Crystal; Space group; System; Method; Result
In2GaAl3N6; Cm; ε_biax = -0.75% in the (001) plane; PET-OMat-S (machine-learned potential); "E_strain 1.286 meV/atom; average in-plane stress (tensile positive) -2.263 GPa"
PbTiN2; R-3m; at 6 GPa; PBE; average volume per atom 12.8 Å3/atom
CsBaI3; Pnma; uniaxial [001] strain of -0.75%; r²SCAN; "longest Ba bond length in the first coordination shell 3.707 Å; mean transverse normal strain 0.227 %"
Li2LaIn; Fm-3m; -; MACE-MPA-0 (machine-learned potential); average volume per atom 22.2 Å3/atom